Calculated properties

| Compound | Symmetry | Case | Functional | Remark | 1/κ_defective − 1/κ_pristine at 300 K [m K/kW] |
|---|---|---|---|---|---|
| beta-trisilicon tetranitride | P63/m | substitutional carbon impurity at the silicon site (CSi), orientationally averaged, 1×10²⁰ cm⁻³ defects in the -2 charge state, C displaced from the lattice site on relaxation, without phonon–carrier scattering | HSE06 (partly with r²SCAN force constants) + T-matrix and Boltzmann transport | the same calculation in r2SCAN missed its lab check on dopants that give free carriers; the defect's scattering is probably a little low; this method makes the pure crystal's conductivity far too high | 4.0 |